Within ωB97M-V/SMD//B3LYP-D4 with no outer waters, the aqueous conversion of [Fe(C3H6NO3)(H2O)4]²⁺ (octahedral, sextet, ligand bound by 1 alcohol O and 1 carboxyl O, protonated at amine N) to [Fe(C3H7NO3)(OH)(H2O)4]²⁺ (octahedral, sextet, ligand bound by 1 carboxyl O, protonated at alcohol O and amine N) (balanced by liquid water; ligand, in any protonation state: L-serinate) (remark: not checked against measurements) is found to have a standard Gibbs energy change at 25 °C of 10.2 kJ/mol.
the aqueous conversion of [Pb(C2H3N3)(H2O)5]²⁺ (distorted pentagonal pyramidal, singlet, ligand bound by 1 ring N, protonated at ring N) to [Pb(C2H3N3)(H2O)3]²⁺ (seesaw, singlet, ligand bound by 1 ring N, protonated at ring N) (balanced by liquid water; ligand, in any protonation state: 1,2,4-triazole) was studied in LC-ωPBE-D3(BJ)/SMD//B3LYP-D4 with no outer waters (remark: not checked against measurements), where its standard Gibbs energy change at 25 °C equals -12.7 kJ/mol.
Within LC-ωPBE-D3(BJ)/SMD//B3LYP-D4 with no outer waters, the aqueous conversion of [InCl2(H2O)4]⁺ (octahedral, singlet) to [InCl2(H2O)5]⁺ (pentagonal bipyramidal, singlet) (water in the balanced reaction taken as liquid) (remark: not checked against measurements) is found to have a standard Gibbs energy change at 25 °C of 27.7 kJ/mol.
Within LC-ωPBE-D3(BJ)/SMD//B3LYP-D4 with no outer waters, the aqueous conversion of [TeO(OH)2(H2O)] (seesaw, singlet) to [Te(OH)4] (seesaw, singlet) (water in the balanced reaction taken as liquid) (remark: not checked against measurements) is found to have a standard Gibbs energy change at 25 °C of 0.2 kJ/mol.
the aqueous conversion of [Co(C6H5O7)(H2O)3]⁻ (octahedral, quartet, ligand bound by 1 alcohol OH and 2 carboxyl O, protonated at coordinated alcohol O) to [Co(C6H5O7)(H2O)2]⁻ (trigonal bipyramidal, quartet, ligand bound by 1 alcohol OH and 2 carboxyl O, protonated at coordinated alcohol O) (balanced by liquid water; ligand, in any protonation state: citrate) was studied in LC-ωPBE-D3(BJ)/SMD//B3LYP-D4 with no outer waters (remark: not checked against measurements), where its standard Gibbs energy change at 25 °C equals 12.3 kJ/mol.
Within LC-ωPBE-D3(BJ)/SMD//B3LYP-D4 with no outer waters, the aqueous conversion of [Co(C2H4NO2)2(H2O)2] (octahedral, quartet, ligand bound by 2 amine N and 2 carboxyl O) to [Co(C2H4NO2)2(H2O)3] (octahedral, quartet, ligand bound by 2 amine N and 1 carboxyl O) (balanced by liquid water; ligand, in any protonation state: glycinate) (remark: not checked against measurements) is found to have a standard Gibbs energy change at 25 °C of 31.9 kJ/mol.
the aqueous conversion of [In(C6H5O7)(OH)(H2O)2]⁻ (octahedral, singlet, ligand bound by 1 alcohol OH and 2 carboxyl O, protonated at coordinated alcohol O) to [In(C6H5O7)(OH)(H2O)3]⁻ (capped trigonal prismatic, singlet, ligand bound by 1 alcohol OH and 2 carboxyl O, protonated at coordinated alcohol O) (balanced by liquid water; ligand, in any protonation state: citrate) was studied in ωB97M-V/SMD//B3LYP-D4 with 12 explicit outer waters and a learned potential's vibrations (remark: not checked against measurements; unsure by about 10 kJ/mol), where its standard Gibbs energy change at 25 °C equals 18.0 kJ/mol.
Within r2SCAN-D4/SMD//B3LYP-D4 with no outer waters, the aqueous conversion of [Hg(C5H7O2)(H2O)]⁺ (linear, singlet, ligand bound by 1 C) to [Hg(C5H7O2)(H2O)3]⁺ (seesaw, singlet, ligand bound by 1 C) (balanced by liquid water; ligand, in any protonation state: acetylacetonate) (remark: not checked against measurements) is found to have a standard Gibbs energy change at 25 °C of -1.3 kJ/mol.
the aqueous conversion of [TiOF2(OH)2]²⁻ (square pyramidal, singlet) to [TiF2(OH)4]²⁻ (octahedral, singlet) (water in the balanced reaction taken as liquid) was studied in ωB97M-V/SMD//B3LYP-D4 with 12 explicit outer waters and a learned potential's vibrations (remark: not checked against measurements; unsure by about 10 kJ/mol), where its standard Gibbs energy change at 25 °C equals 16.0 kJ/mol.
the aqueous conversion of [Pb(NH3)(H2O)5]²⁺ (distorted pentagonal pyramidal, singlet) to [Pb(NH3)(H2O)4]²⁺ (square pyramidal, singlet) (balanced by liquid water) was studied in r2SCAN-D4/SMD//B3LYP-D4 with no outer waters (remark: not checked against measurements), where its standard Gibbs energy change at 25 °C equals -1.7 kJ/mol.
Within LC-ωPBE-D3(BJ)/SMD//B3LYP-D4 with no outer waters, the aqueous conversion of [MnCl3(H2O)3] (octahedral, quintet) to [MnCl3(H2O)2] (square pyramidal, quintet) (water in the balanced reaction taken as liquid) (remark: not checked against measurements) is found to have a standard Gibbs energy change at 25 °C of 5.8 kJ/mol.
Within ωB97M-V/SMD//B3LYP-D4 with no outer waters, the aqueous conversion of [VO(C6H5O2)(OH)2] (tetrahedral, singlet, ligand bound by 1 phenolic O, protonated at phenolic O) to [VO(C6H5O2)(OH)2(H2O)] (trigonal bipyramidal, singlet, ligand bound by 1 phenolic O, protonated at phenolic O) (balanced by liquid water; ligand, in any protonation state: catecholate) (remark: not checked against measurements) is found to have a standard Gibbs energy change at 25 °C of 7.6 kJ/mol.
Within PBE0-D3(BJ)/SMD//B3LYP-D4 with no outer waters, the aqueous conversion of [B(OH)4]⁻ (tetrahedral, singlet) to [BO(OH)2]⁻ (trigonal planar, singlet) (water in the balanced reaction taken as liquid) (remark: not checked against measurements) is found to have a standard Gibbs energy change at 25 °C of 8.3 kJ/mol.
Within PBE0-D3(BJ)/SMD//B3LYP-D4 with no outer waters, the aqueous conversion of [Zr(NO3)(OH)3(H2O)2] (distorted octahedral, singlet, ligand bound by 1 O) to [Zr(NO3)(OH)3(H2O)] (octahedral, singlet, ligand bound by 2 O) (balanced by liquid water; ligand, in any protonation state: nitrate) (remark: not checked against measurements) is found to have a standard Gibbs energy change at 25 °C of 0.1 kJ/mol.
the aqueous conversion of [Al(C4H4O4)(H2O)5]⁺ (octahedral, singlet, ligand bound by 1 carboxyl O) to [Al(C4H5O4)(OH)(H2O)4]⁺ (octahedral, singlet, ligand bound by 1 carboxyl O, protonated at carboxyl O) (balanced by liquid water; ligand, in any protonation state: succinate) was studied in ωB97M-V/SMD//B3LYP-D4 with no outer waters (remark: not checked against measurements), where its standard Gibbs energy change at 25 °C equals 6.4 kJ/mol.
Within LC-ωPBE-D3(BJ)/SMD//B3LYP-D4 with no outer waters, the aqueous conversion of [MoO3(C6H4O2)]²⁻ (distorted trigonal bipyramidal, singlet, ligand bound by 2 phenolic O) to [MoO3(C6H4O2)(H2O)]²⁻ (octahedral, singlet, ligand bound by 2 phenolic O) (balanced by liquid water; ligand, in any protonation state: catecholate) (remark: not checked against measurements) is found to have a standard Gibbs energy change at 25 °C of 14.1 kJ/mol.